delafossite CoPtO$_2$
functional: vdW-DF-cx
mean density of states in a window of roughly ±0.4 eV centred on E$_F$: 0.272 states/eV per atom

Ag$_3$Ti$_2$ (space group P4/nmm, tetragonal)
functional: PBEsol+SOC
calculated bandgap energy: 0.00 eV

AgCo$_3$Nb$_2$ (space group Ama2, orthorhombic), (010) surface, 4.1 Å film
functional: r²SCAN
mean density of states in a window of roughly ±0.2 eV centred on E$_F$: 0.915 states/eV per atom
spin polarization P close to the Fermi level: -34.42 %
maximum atom-resolved spin moment: 2.009 Bohr magnetons

PdTi$_2$Ge$_2$ (space group P4/mbm, tetragonal)
functional: r2SCAN+SOC
mean density of states in a window of roughly ±0.4 eV centred on E$_F$: 0.633 states/eV per atom

InSc$_5$Y$_2$N$_8$ (space group P4/mmm, tetragonal), In$_{\mathrm{Sc}}^{0}$ (site 2 of 2), 32-atom cell
functional: DFT-LDA
calculated widest DOS gap near the Fermi level E$_F$: 0.454 eV
calculated occupied-unoccupied gap: 0.454 eV

MgCd4Zn3O8 (space group P3m1), neutral Zn-on-Cd antisite (site 2 of 4), 48-atom cell, from the pure elements
functional: r2SCAN+D3(BJ)
remark: doubtful: it includes the strain energy of another functional's geometry
E$_f$: -1.00 eV

Sn2As2Se5 (space group P-3m1), S substituting for Se (next to 3 As), 1 in 20
functional: rVV10
calculated occupied-unoccupied gap: 0.157 eV

Ag$_2$Ca$_3$ (space group P4/mbm, tetragonal), (100) surface, 16.0 Å film
functional: vdW-DF-cx
remark: doubtful
mean density of states in a window of roughly ±0.2 eV centred on E$_F$: 0.680 states/eV per atom

NiFe$_2$W (space group I-4m2, tetragonal), (100) surface, 5.4 Å film
functional: HSEsol
net magnetic moment μ: 1.27 μ_B/atom

Be12W (space group I4/mmm), neutral H interstitial, 52-atom cell, W-rich
functional: HSE
remark: doubtful: it includes the strain energy of another functional's geometry
E$_f$: 1.09 eV

Si2CN4 (space group Pc), Te substituting for N (3-fold site), 1 in 16
functional: r²SCAN
calculated widest DOS gap near the Fermi level E$_F$: 1.480 eV
calculated occupied-unoccupied gap: 1.480 eV

In$_3$Pt$_2$ (space group P-3m1, trigonal), (10-10) surface, 11.8 Å film
functional: DFT-LDA
mean density of states in a window of roughly ±0.2 eV centred on E$_F$: 0.395 states/eV per atom

Cu$_3$NiO$_6$ (space group Cmmm, orthorhombic), Mn$_{\mathrm{Cu}}$ (site 1 of 2), 1 in 9
functional: r²SCAN
unit-cell edge length a: 7.250 Å
lattice parameter b: 9.536 Å
lattice parameter c: 2.861 Å
mean dopant-site bond length (CN = 4): 1.848 Å
change in average atomic volume: 1.492 %

Ga$_2$In$_5$P$_3$As$_4$ (space group Cm, monoclinic), V$_{\mathrm{In}}^{0}$ (site 2 of 5), 42-atom cell, from the pure elements
functional: r2SCAN+D3(BJ)-ATM
remark: doubtful: it includes the strain energy of another functional's geometry
E$_f$: 3.78 eV

MnSi2, (001) film, about 15 Å thick, with Au for the outermost Si
functional: PBEsol+SOC
calculated bandgap energy: 0.00 eV

Hf5Te4 (space group I4/m), S substituting for Te, 1 in 12
functional: r²SCAN
mean density of states in a window of roughly ±0.4 eV centred on E$_F$: 0.541 states/eV per atom